Compound  Symmetry  System  Functional  Remark  Result
rhombohedral ordered W0.5Mo0.5N  R-3m, #166  -  PBEsol  -  calculated electronic band gap 0.00 eV
AgCeCu2  P63/mmc  on the lattice of MgCeCu2  PBEsol  -  average distance from each atom to its closest neighbor 2.706 angstrom; Ag-site bond length averaged over the 6 nearest neighbours 2.737 angstrom
AsS2  C2/m  -  evGW0@PBEsol  -  calculated direct gap Eg,dir 1.945 eV
trigonal Be3Mg3Se5Te  P3m1, #156  -  PBEsol  -  bulk elastic modulus 56 GPa
monoclinic Cu3PtZn  C2/c, #15  -  PET-OMat-S (machine-learned potential)  -  bulk elastic modulus 148 GPa
hexagonal MoNb2S8Ta  P-6m2, #187  +1.5% uniaxial strain parallel to [1-100]  MS-B86bl  -  DOS within ~0.4 eV of EF 0.514 states/eV per atom
orthorhombic BeHgS5Zn3  Imm2, #44  -  PET-OMAD-S (machine-learned potential)  -  G_VRH 31.98 GPa; E_VRH 84.07 GPa; polycrystalline Poisson's ratio ν (Hill average) 0.314; longitudinal sound speed in the polycrystalline material 4.912 km/s; polycrystalline shear wave velocity 2.556 km/s; Debye characteristic temperature from elastic data 318.0 K
orthorhombic BaNi2O3  Cmmm, #65  -  PET-OMat-S (machine-learned potential)  doubtful: it relaxed to a cell whose proportions differ from the given one's by over 8%  atomic volume 15.2 Å^3/atom
TaNbW6  P4/mmm  +3% biaxial strain in the (001) plane, other dimensions held  PET-MAD-S 1.6 (machine-learned potential)  -  E_strain 41.99 meV/atom; direction-averaged in-plane stress σip (positive for tension) 12.95 GPa
Y4HfSi3O14  R-3m  -  SevenNet-0+D3(BJ) (machine-learned potential)  -  atomic volume 10.9 Å^3/atom
monoclinic Al2Ga2NP3  Cm, #8  (100) biaxial strain, ε = +1%  PBEsol  -  hole eff. mass (directional harmonic avg.) 0.261 m_0; E_strain 2.441 meV/atom; direction-averaged in-plane stress σip (positive for tension) 2.214 GPa
tetragonal HfNi2Si2  I4/mmm, #139  -  PET-OMAD-S (machine-learned potential)  -  atomic volume 13.3 Å^3/atom